compound	symmetry	system	functional	remark	result
low quartz (SiO2)	-	H_{i} defect, M_tot = 0 μ_B at q = +1, M_tot = 1 μ_B at q = 0	HISS	one charge is never the lowest (negative U); such values missed their lab check	E(q = +1, R_eq of q = 0) − E(q = +1, R_eq of q = +1) 5.78 eV
monoclinic HfO2	P21/c	interstitial Mo, net spin 1 μB at charge +3 and 2 μB at charge +2, in a metastable form at charge +3	DD-r2SCAN	such values missed their lab check	E(q = +3, R_eq of q = +2) − E(q = +3, R_eq of q = +3) 0.98 eV; Huang–Rhys S of the final charge state +3 after a vertical transition at the geometry of charge state +2 21; effective mode energy in charge state +3, one-dimensional +3/+2 configuration coordinate 40 meV; E(q = +2, R_eq of q = +3) − E(q = +2, R_eq of q = +2) 0.99 eV; Huang–Rhys S of the final charge state +2 after a vertical transition at the geometry of charge state +3 22; effective mode energy in charge state +2, one-dimensional +3/+2 configuration coordinate 38 meV
wurtzite AlN	-	V_{N} defect, M_tot = 0 μ_B at q = +3, M_tot = 1 μ_B at q = +2	DD-r2SCAN	such values missed their lab check	E(q = +3, R_eq of q = +2) − E(q = +3, R_eq of q = +3) 1.16 eV; Huang–Rhys S of the final charge state +3 after a vertical transition at the geometry of charge state +2 28; effective mode energy in charge state +3, one-dimensional +3/+2 configuration coordinate 37 meV; E(q = +2, R_eq of q = +3) − E(q = +2, R_eq of q = +2) 1.27 eV; Huang–Rhys S of the final charge state +2 after a vertical transition at the geometry of charge state +3 28; effective mode energy in charge state +2, one-dimensional +3/+2 configuration coordinate 41 meV
beta-Si3N4	P63/m	interstitial C, net spin 2 μB at charge 0 and 1 μB at charge -1	HSE	such values missed their lab check	E(q = 0, R_eq of q = -1) − E(q = 0, R_eq of q = 0) 1.51 eV; Huang–Rhys S of the final charge state 0 after a vertical transition at the geometry of charge state -1 33; effective mode energy in charge state 0, one-dimensional 0/-1 configuration coordinate 42 meV; E(q = -1, R_eq of q = 0) − E(q = -1, R_eq of q = -1) 1.36 eV; Huang–Rhys S of the final charge state -1 after a vertical transition at the geometry of charge state 0 21; effective mode energy in charge state -1, one-dimensional 0/-1 configuration coordinate 58 meV
diamond cubic Si	-	O_{i}–V_{Si} complex, M_tot = 0 μ_B at q = 0, M_tot = 1 μ_B at q = -1	r²SCAN	such values missed their lab check	E(q = 0, R_eq of q = -1) − E(q = 0, R_eq of q = 0) 0.10 eV; Huang–Rhys S of the final charge state 0 after a vertical transition at the geometry of charge state -1 6.2; effective mode energy in charge state 0, one-dimensional 0/-1 configuration coordinate 17 meV; E(q = -1, R_eq of q = 0) − E(q = -1, R_eq of q = -1) 0.11 eV; Huang–Rhys S of the final charge state -1 after a vertical transition at the geometry of charge state 0 6.3; effective mode energy in charge state -1, one-dimensional 0/-1 configuration coordinate 18 meV
alpha-Al2O3	R-3c	Fe on Al's site, net spin 2 μB at charge +1 and 3 μB at charge 0, in a metastable form at charge 0	HISS	a lower electronic state was found; such values missed their lab check	E(q = +1, R_eq of q = 0) − E(q = +1, R_eq of q = +1) 1.31 eV; Huang–Rhys S of the final charge state +1 after a vertical transition at the geometry of charge state 0 17; effective mode energy in charge state +1, one-dimensional +1/0 configuration coordinate 67 meV; E(q = 0, R_eq of q = +1) − E(q = 0, R_eq of q = 0) 1.55 eV; Huang–Rhys S of the final charge state 0 after a vertical transition at the geometry of charge state +1 20; effective mode energy in charge state 0, one-dimensional +1/0 configuration coordinate 69 meV
wurtzite GaN	-	O_{i} defect, spin magnetic moments of 1 and 0 μB in charge states -1 and -2, respectively, metastable in charge state -2	HISS	one charge is never the lowest (negative U); such values missed their lab check	E(q = -1, R_eq of q = -2) − E(q = -1, R_eq of q = -1) 1.33 eV; Huang–Rhys S of the final charge state -1 after a vertical transition at the geometry of charge state -2 34; effective mode energy in charge state -1, one-dimensional -1/-2 configuration coordinate 36 meV; E(q = -2, R_eq of q = -1) − E(q = -2, R_eq of q = -2) 1.56 eV; Huang–Rhys S of the final charge state -2 after a vertical transition at the geometry of charge state -1 39; effective mode energy in charge state -2, one-dimensional -1/-2 configuration coordinate 37 meV
4H-SiC	-	Co_{Si} defect, at the h site of Si, total magnetic moment 0 μ_B for q = +1 and 1 μ_B for q = 0	r²SCAN	such values missed their lab check	E(q = +1, R_eq of q = 0) − E(q = +1, R_eq of q = +1) 0.30 eV; Huang–Rhys S of the final charge state +1 after a vertical transition at the geometry of charge state 0 4.5; effective mode energy in charge state +1, one-dimensional +1/0 configuration coordinate 57 meV; E(q = 0, R_eq of q = +1) − E(q = 0, R_eq of q = 0) 0.32 eV; Huang–Rhys S of the final charge state 0 after a vertical transition at the geometry of charge state +1 4.6; effective mode energy in charge state 0, one-dimensional +1/0 configuration coordinate 60 meV
monoclinic Ga1 In1 O4 Zn1	P2/m, No. 10	Ga_{i} defect, ordered cations, spin moment of 1 μB in the +2 charge state and 0 μB in the +1 charge state, with the +2 state in a metastable geometry	r²SCAN	one charge is never the lowest (negative U); the same atoms are lower as another defect; from an extrapolated curve; such values missed their lab check	E(q = +1, R_eq of q = +2) − E(q = +1, R_eq of q = +1) 0.52 eV; Huang–Rhys S of the final charge state +1 after a vertical transition at the geometry of charge state +2 11